Q: What does r2SCAN meta-GGA give for the (110) surface of PtNiSb4 [P2/m] (6.3 Å film)?
A: The electron affinity is 4.53 eV.

Q: What does r2SCAN meta-GGA give for Al substituting for Ga in Ti2GaN [P63/mmc] (1 in 8)?
A: The N(E) within ~0.4 eV of EF is 0.415 states/eV per atom.

Task: estimate the MACE-MPA-0 (machine-learned potential) result for NbRu₅Ti₄ [No. 123].
Answer: volume 14.8 Å³/atom

Q: What does r2SCAN+D3(BJ) give for Sn_Hf⁰ (next to 3 S and 3 Se) in Hf₂S₄Se₂Sn [No. 156] (36-atom cell)?
A: The average outward breathing displacement of the defect's nearest neighbours is 0.030 Å and the maximum atomic displacement in the host lattice is 0.109 Å.

Q: What does HISS give for a (001)-cut slab of Al₃Ga₂Zr (about 12 Å thick (on the ordered crystal's own axes), with Ge for the outermost Al)?
A: The workfunction is 4.16 eV.

Task: estimate the r2SCAN meta-GGA result for In substituting for Bi in Zr6Bi2As [P31m] (1 in 6).
Answer: N(E) within ~0.4 eV of EF 0.672 states/eV per atom

Task: estimate the HSE06+D3 result for an isolated sheet of PtS₈Sn₃ [No. 166] (1 layer).
Answer: calculated min. direct gap 2.607 eV

Q: What does optB86b-vdW give for Pd_Mg⁰ in In₃MgPd₄ [No. 139] (32-atom cell)?
A: The N(E) within ~0.4 eV of EF is 0.369 states/eV per atom.

Task: estimate the HSE06 hybrid DFT result for Au₅Sb₃ [No. 25] (remark: doubtful).
Answer: N(E) within ~0.4 eV of EF 0.288 states/eV per atom

Q: What does DFT-LDA give for the (112̄0) surface plane of AsBr₆CdTl [No. 149] (3.5 Å film) (remark: doubtful: it includes the strain energy of another functional's geometry)?
A: The γ_surf is 0.22 J/m^2.

Q: What does r2SCAN meta-GGA give for the (110) surface plane of AgCaGa₄ [No. 12] (15.3 Å film)?
A: The N(E) within ~0.2 eV of EF is 0.350 states/eV per atom.

Task: estimate the r2SCAN meta-GGA result for Co₂CuHf₃ [No. 123].
Answer: N(E) within ~0.2 eV of EF 0.797 states/eV per atom